First-principles data

a-Ga-Zn-O (cation ratio Ga:Zn = 1:1), Zn atom (neighbours O at 1.95, 1.99 and 2.04 Å; H at 1.64 Å; nearest metal Zn at 2.84 Å; 1.64 Å from the defect) at interstitial H (charge -1; as H on metal; nearest metals Zn at 1.6 Å, Ga at 1.8 Å, Zn at 2.4 Å, Ga at 3.0 Å and Zn at 3.1 Å) by r²SCAN ΔSCF (remark: not checked against measurements; a learned potential made the glass; usually not the lowest form at this charge; without the cell's charged background, about 0.2 eV higher per unit of positive charge) => ΔEB(Zn 2p) with respect to the pristine-film Zn average -0.25 eV
a-Ga-Zn-O (cation ratio Ga:Zn = 1:5), Zn atom (with a share of the trapped electrons; neighbours O at 1.93, 1.97 and 2.16 Å; nearest metal Zn at 2.38 Å; 1.95 Å from the defect) at an O vacancy (charge 0; the missing O was bonded to 5 Zn; nearest metals Zn at 1.9 Å, Zn at 2.0 Å, Zn at 2.1 Å, Zn at 2.4 Å and Zn at 2.6 Å) by HSE06 ΔSCF on r²SCAN geometries (remark: not checked against measurements; a learned potential made the glass) => ΔEB(Zn 2p) with respect to the pristine-film Zn average -0.08 eV
zinc-blende ZnS (F-43m), Pb(Zn), charge +2, atom: Zn with 4 S at 2.30 to 2.42 Å, 3.9 Å from the defect by r²SCAN ΔSCF (remark: such values missed their lab check, which had only other elements) => change in zinc 2p binding energy from its perfect-crystal value 0.81 eV, Zn 2p initial-state CLS vs. defect-free bulk 0.86 eV, final-state contribution to the Zn 2p core-level shift relative to the perfect crystal -0.05 eV
a-In-Zn-O (cation ratio In:Zn = 5:1), Zn atom (neighbours O at 1.95, 1.97, 2.01 and 2.02 Å; nearest metal Zn at 3.01 Å; 2.14 Å from the defect) at an O vacancy (charge +2; the missing O was bonded to 1 In and 2 Zn; nearest metals Zn at 2.0 Å, Zn at 2.1 Å, In at 2.3 Å, Zn at 3.2 Å and In at 3.6 Å) by HSE06 ΔSCF on r²SCAN geometries (remark: not checked against measurements; a learned potential made the glass; without the cell's charged background, about 0.2 eV higher per unit of positive charge) => ΔEB(Zn 2p) with respect to the pristine-film Zn average 0.57 eV